Crystal & Symmetry & Method & Remark & Energy of mixing from AlInN2 and AlBN2 in the Cm structure [meV/atom] \\
\hline
Al3In2BN6 & P1 & revPBE+D3(BJ) & doubtful: it includes the strain energy of another functional's geometry & 33.83 \\